Computed values

r2SCAN meta-GGA run on AgCuGeSe₃ (Cc), (010) surface, t_film = 12.1 Å finished: E_surf = 0.35 J/m2
DFT (PBEsol) run on Cd₃HgTe₄ (P3m1), (112̄0) surface, t_film = 9.2 Å finished: E_surf = 0.21 J/m2
DFT (PBEsol) run on MgPb₂S₃ (P3̄m1), (112̄0) surface, t_film = 12.0 Å (remark: doubtful: the cells may differ in a second way, such as a distortion that only some of them made, so their differences needn't come from the stated change) finished: E_surf = 0.48 J/m2
HSE06 hybrid DFT run on MgLaPt₄Al₂ (R3̄m), (112̄0) surface, t_film = 4.3 Å (remark: doubtful: it includes the strain energy of another functional's geometry) finished: E_surf = 1.34 J/m2
PET-MAD-S 1.6 (machine-learned potential) run on In2Sn7 (P-31m), (10-10) surface, 9.8 Å film finished: E_surf = 0.33 J/m2
rigid-ion Morse (force field) run on orthorhombic perovskite zinc metagermanate, (100) surface, t_film = 5.1 Å finished: E_surf = 1.58 J/m2
r2SCAN meta-GGA run on Y5Au4Al (P4/mmm), (101) surface, 10.5 Å film finished: E_surf = 1.39 J/m2
r2SCAN+rVV10+SOC run on BaIr₂As₂ (I4/mmm), (100) surface, t_film = 6.1 Å (remark: doubtful: it includes the strain energy of another functional's geometry) finished: E_surf = 1.27 J/m2
DFT (PBEsol) run on MgPdAuZn (F4̄3m), (110) surface, t_film = 13.3 Å finished: E_surf = 1.14 J/m2
DFT (PBEsol) run on Nb2Au3 (I4/mmm), (110) surface, 8.1 Å film finished: E_surf = 1.88 J/m2
r2SCAN meta-GGA run on Y₅CuIn₄ (P4/mmm), (110) surface, t_film = 4.9 Å finished: E_surf = 0.94 J/m2
CHGNet 0.3.0 (machine-learned potential) run on LiNbO3-type LiUO₃, (112̄0) surface, t_film = 5.4 Å finished: E_surf = 0.74 J/m2
DFT (PBEsol) run on La4AsTe3 (R-3m), (10-10) surface, 3.8 Å film finished: E_surf = 0.95 J/m2
r2SCAN+rVV10 run on La₆Co₂Pd (P3̄1m), (112̄0) surface, t_film = 7.0 Å finished: E_surf = 0.94 J/m2
MACE-MPA-0 (machine-learned potential) run on NaO (Immm), (010) surface, 12.1 Å film finished: E_surf = 0.40 J/m2
PET-OMat-S (machine-learned potential) run on HfPd2Ag (P4/mmm), (110) surface, 9.6 Å film finished: E_surf = 1.26 J/m2
DFT-LDA run on Rb₂SiH₅F (I4mm), (100) surface, t_film = 8.6 Å (remark: doubtful: it includes the strain energy of another functional's geometry) finished: E_surf = 0.25 J/m2
optPBE-vdW run on Zr2MoGe2 (P4/mbm), (100) surface, 10.2 Å film (remark: doubtful: it includes the strain energy of another functional's geometry) finished: E_surf = 2.19 J/m2
PET-OMat-S (machine-learned potential) run on CdHgZn3Te5 (R3m), (11-20) surface, 8.8 Å film finished: E_surf = 0.16 J/m2
HISS run on GaAl₂AsSb₂ (I4̄m2), (100) surface, t_film = 8.5 Å (remark: doubtful: it includes the strain energy of another functional's geometry) finished: E_surf = 0.68 J/m2
DFT (PBEsol) run on potassium perruthenate (KRuO₄) (I4₁/a), (001) surface, t_film = 12.6 Å finished: E_surf = 0.15 J/m2
HSE06 hybrid DFT run on Ti₂In (P6₃/mmc), (112̄0) surface, t_film = 7.0 Å (remark: doubtful: it includes the strain energy of another functional's geometry) finished: E_surf = 1.76 J/m2
DFT-LDA run on GaAlAs2 (Imm2), (100) surface, 9.3 Å film (remark: doubtful: it includes the strain energy of another functional's geometry) finished: E_surf = 0.68 J/m2
PET-OMat-S (machine-learned potential) run on ScHfSn (P4/nmm), (100) surface, t_film = 6.3 Å finished: E_surf = 1.45 J/m2
DFT (PBEsol) run on AuInSb (P3m1), (112̄0) surface, t_film = 6.1 Å finished: E_surf = 0.61 J/m2
DFT (PBEsol) run on VIrAl₂ (Fm3̄m), (110) surface, t_film = 6.4 Å finished: E_surf = 2.12 J/m2
r2SCAN meta-GGA run on TaPd (P4/nmm), (100) surface, t_film = 4.9 Å finished: E_surf = 2.65 J/m2
MACE-MPA-0 (machine-learned potential) run on BaGeOsO6 (P312), (11-20) surface, 5.2 Å film finished: E_surf = 0.41 J/m2
DFT-LDA run on HfNbPd (P4/nmm), (100) surface, t_film = 6.8 Å (remark: doubtful: it includes the strain energy of another functional's geometry) finished: E_surf = 2.66 J/m2
DFT (PBEsol) run on Sr₂Ag₃In₆ (P6̄2m), (101̄0) surface, t_film = 7.3 Å finished: E_surf = 0.78 J/m2
optB88-vdW run on PtCuAl (F4̄3m), (110) surface, t_film = 10.2 Å (remark: doubtful: it includes the strain energy of another functional's geometry) finished: E_surf = 1.35 J/m2
DFT (PBEsol) run on YFeB (P4/nmm), (100) surface, t_film = 5.3 Å finished: E_surf = 2.13 J/m2